DFT results

2×1-reconstructed clean Si(001), neutral S atom on Si's site, 2.36 nm² surface cell by r²SCAN+rVV10 (remark: includes a rearrangement of the surface; its electronic state is in doubt; the reference's carrier lies at the surface, so it depends on that one's depth) -> mean length of the S atom's bonds to the host (in the third atomic layer (between the dimer rows)) 2.35 Å